Zn$_2$Ir$_3$Fe [Cmmm], neutral zinc-on-iron antisite defect, 36 atoms/cell | PBEsol | average DOS within approximately ±0.4 eV of the Fermi level 0.650 states/eV per atom | spin polarization near the Fermi level 22.52 % | net spin magnetization integrated over the cell 18.95 μB | maximum local spin moment 2.964 μB
CuSrGe [P4/nmm], neutral vacancy on the copper sublattice, vs. pure elements, 24 atoms/cell | r2SCAN+SOC (remark: doubtful: it includes the strain energy of another functional's geometry) | E$_f$ 0.82 eV
ordered Zr$_{0.5}$Ti$_{1.5}$TaGe$_2$ [Amm2] | r2SCAN | bulk modulus K 160 GPa
Ag$_2$La$_2$O$_5$ [C2/m], (100) surface plane, film 18.4 angstroms in thickness | SevenNet-0 (machine-learned potential) | E$_{surf}$ 0.49 J/m²
ordered In$_{0.8}$Ga$_{0.2}$As$_{0.2}$Sb$_{0.8}$ [I$\bar{4}$m2], (100) surface plane, film 6.7 angstroms in thickness | r2SCAN | ionization potential (IP) 4.75 eV
SnGe4 [Cm], In substituting for Sn (site 1 of 2), 1 in 6 | r2SCAN | substitutional energy 0.26 eV
Ga$_4$BAs$_5$ [I$\bar{4}$], selenium at the arsenic position (next to 4 Ga), 1 in every 15 substituted | TM (remark: doubtful: it includes the strain energy of another functional's geometry) | substitutional energy 0.76 eV
Ni$_6$Pd$_2$Fe [C2/m] | MACE-MPA-0 (machine-learned potential) (remark: without LO-TO splitting) | highest-frequency Γ mode without LO–TO splitting 243 1/cm
C15 Co$_2$Ti [Fd$\bar{3}$m], iron at the cobalt position, 1 in every 16 substituted | optB88-vdW (remark: doubtful) | net spin magnetization integrated over the cell 0.631 μB
ordered ZrTe$_{1.25}$S$_{0.75}$ [Cm] | vdW-DF-cx | average DOS within approximately ±0.4 eV of the Fermi level 0.250 states/eV per atom
RhLaMgGe$_2$ [I$\bar{4}$m2] | PBEsol | average DOS within approximately ±0.2 eV of the Fermi level 0.434 states/eV per atom | Hill shear modulus 55.99 GPa | Hill Young's modulus E$_H$ 142.1 GPa | single-crystal elastic constant C11 153.0 GPa | single-crystal elastic constant C12 77.69 GPa | single-crystal elastic constant C13 71.18 GPa
Sn$_2$HfBa$_3$O$_9$ [P$\bar{3}$m1], indium at the tin position, 1 in every 6 substituted | HSE06 | computed largest gap near E$_F$ 4.334 eV | computed energy gap between occupied and unoccupied states 0.000 eV | maximum local spin moment 0.071 μB
hexagonal MnCoGe [P63/mmc], Ni substituting for Co, 1 in 12 | PBEsol | average DOS within approximately ±0.4 eV of the Fermi level 0.775 states/eV per atom | spin polarization near the Fermi level -12.70 % | net spin magnetization integrated over the cell 34.05 μB | maximum local spin moment 2.573 μB
Ti$_2$CAs [R$\bar{3}$m], (11$\bar{2}$0) surface plane, film 7.9 angstroms in thickness | BEEF-vdW | average DOS within approximately ±0.2 eV of the Fermi level 0.404 states/eV per atom
Ca3AsP2 [P-62m], neutral N interstitial, 36-atom cell, from the pure elements | HSE06 (remark: doubtful: it includes the strain energy of another functional's geometry) | E$_f$ 0.53 eV
Cd$_2$OSe [Pnma], (100) surface plane, film 12.0 angstroms in thickness | PBEsol+D3 (remark: doubtful: the gap is so narrow that the bands may be crossed or inverted) | computed band-gap energy 0.13 eV
WNb [P4/nmm], (110) surface plane, film 11.2 angstroms in thickness | r2SCAN | average DOS within approximately ±0.2 eV of the Fermi level 1.186 states/eV per atom
Pb$_2$CaTe$_3$, (010) thin film, slab thickness of about 10 Å | HISS | computed E$_g$ (direct) 1.933 eV
ordered GaP$_{0.5}$As$_{0.25}$Sb$_{0.25}$ [P222$_1$], tellurium at the arsenic position, 1 in every 4 substituted | PBEsol (remark: doubtful) | substitutional energy 0.86 eV
YAu4Sn [P4/mmm] | r2SCAN+SOC | average DOS within approximately ±0.4 eV of the Fermi level 0.340 states/eV per atom
W2SiN [P2] | PET-MAD-S 1.6 (machine-learned potential) | bulk modulus K 261 GPa
AuK$_2$Br$_4$ [P4/mmm] | r2SCAN+SOC | average DOS within approximately ±0.4 eV of the Fermi level 0.313 states/eV per atom
NiMg [P6$_3$/mmc], neutral vacancy on the nickel sublattice, in the nickel-rich limit, using a cell of 36 atoms | PBEsol | E$_f$ 1.16 eV
VMo4Si3 [I4/mcm] | r2SCAN | volume per atom 13.9 Å^3/atom